First-principles data

Formula  Case  Theory  Remark  Depth of the projectile (at 149.1 fs) [Å]
initially clean buckled-dimer Si(100)-p(2×2) with 13.5 F atoms added per nm²  one impact of a neutral 50 eV Ar atom, incident at 75° from the normal, on a line that passes 1.42 Å from F 0.9 Å above the top and 1.69 Å from F 0.3 Å above the top, slab at 0 K, depths below the host's highest atom, negative above it  r2SCAN molecular dynamics  one trajectory, not a mean  -4.01